compound; case; method; remark; minimum bond distance r_min(Ru–Al) [Å]; longest Ru-Al bond distance [Å]; lower end of the Ru–Ru bond-length range [Å]; Ru-Ru bond length (max) [Å]; surface–adsorbate Ru–B bond length [Å]; surface–adsorbate Ru–Cl bond length [Å]
clean RuAl(110) slab; "surface Ru atom (bonded to 6 Al and 4 Ru, and to B and Cl of the adsorbate; 0.1 Å above the adsorbate-free surface's top heavy atom; one of 2 alike) beside reacted BCl3 (split into BCl2 (on Ru) and Cl (on Al and Ru)), adsorption density 1.00 nm⁻²"; r2SCAN+rVV10; other products may be lower; 2.54; 2.67; 2.93; 3.07; 2.09; 2.57